r2SCAN meta-GGA gives ThSrI6 [R-3] a formation energy from the elements of -1.8 eV atom⁻¹.

r2SCAN meta-GGA gives RuBa2 [P63mc] a formation energy from the elements of 0.5 eV atom⁻¹.

PET-OMAD-S (machine-learned potential) gives AuBa2P [R3m] a formation energy from the elements of -0.8 eV atom⁻¹.

MS-B86bl gives BaNiRhP2 [I-4m2] a formation energy from the elements of -0.8 eV atom⁻¹.

DFT (PBEsol) predicts that Zn4Cd2S3Se3 [P3m1] has a formation energy from the elements of -0.7 eV atom⁻¹.

r²SCAN-L predicts that Zn2Pt2IrNiTa2 [C222] (remark: doubtful: it includes the strain energy of another functional's geometry) has a formation energy from the elements of -0.5 eV atom⁻¹.

OFR2 gives Au2Sr2GeSi [P4mm] (remark: doubtful: it includes the strain energy of another functional's geometry) a formation energy from the elements of -0.5 eV atom⁻¹.

DFT-LDA predicts that Sb3PS2Se4 [Cm] has a formation energy from the elements of -0.2 eV atom⁻¹.